Computed values

| compound | system | functional | remark | equilibrium trap charge state with E_F at E_v of a-HfO2 [e] | equilibrium defect charge in the n-type limit, E_F = E_C of amorphous HfO2 [e] |
|---|---|---|---|---|---|
| missing O atom near the interface of amorphous HfO2 with amorphous SiO2 | 1.5 Å into the amorphous SiO2 from interface 1 | hybrid DFT (HSE06) | one site in one model; shallow levels aren't counted | 2 | 0.00 |